Q: What does CAM-B3LYP give for CdAlSbSe in R3m (-3% biaxial strain in the (0001) plane) (remark: without LO-TO splitting)?
A: The highest Γ-point phonon frequency is 357 cm-1.

Q: What does r²SCAN+rVV10 give for AsBi9Sb2 in P1 (remark: without LO-TO splitting)?
A: The highest Γ-point phonon frequency is 157 cm-1.

Q: What does HSE give for Mn2Nb3Pd in P4/mmm (remark: without LO-TO splitting)?
A: The highest Γ-point phonon frequency is 309 cm-1.

Q: What does GGA-PBEsol give for C2HgO6Sr in R-3 (remark: without LO-TO splitting)?
A: The highest Γ-point phonon frequency is 1371 cm-1.

Task: estimate the PBEsol+D3 result for KLaS2 (potassium lanthanum sulfide) in R-3m (+3% uniaxial strain along [1-100], other dimensions held) (remark: without LO-TO splitting).
Answer: highest Γ-point phonon frequency 235 cm-1

Q: What does HSE give for AlCoIrNb in F-43m (remark: without LO-TO splitting)?
A: The highest Γ-point phonon frequency is 301 cm-1.

Task: estimate the r²SCAN result for Au5In in C2/m (remark: without LO-TO splitting).
Answer: highest Γ-point phonon frequency 140 cm-1

Task: estimate the GGA-PBEsol result for BiLuO3 in R-3 (at 6 GPa) (remark: without LO-TO splitting).
Answer: highest Γ-point phonon frequency 575 cm-1

Q: What does r²SCAN give for N5Ti4 in I4/m (remark: without LO-TO splitting)?
A: The highest Γ-point phonon frequency is 639 cm-1.

Q: What does SevenNet-l3i5 (machine-learned potential) give for AlIn5P4Sb2 in P3m1 (-0.75% uniaxial strain along [1-100]) (remark: without LO-TO splitting)?
A: The highest Γ-point phonon frequency is 408 cm-1.

Q: What does r²SCAN give for BCK in P-6m2 (remark: without LO-TO splitting)?
A: The highest Γ-point phonon frequency is 987 cm-1.

Task: estimate the PET-OMAD-S (machine-learned potential) result for GeSiTa2Ti2 in P4mm (remark: without LO-TO splitting).
Answer: highest Γ-point phonon frequency 394 cm-1